Computed values

| Crystal | System | Method | Remark | Quadrupole coupling C_Q of ¹⁷O [MHz] |
|---|---|---|---|---|
| amorphous InGaZnO4 of low density (5.53 g/cm³) | O atom (bonded to 2 In, 1 Ga and 1 Zn; 2.52 Å from the defect) at an O vacancy (charge 0; the missing O was bonded to 2 In, 1 Ga and 1 Zn; nearest metals Zn at 1.5 Å, Ga at 1.6 Å, In at 2.3 Å, In at 2.6 Å and Zn at 3.8 Å) | LAK on r2SCAN geometries | such values missed their lab check; a learned potential made the glass | 3.78 |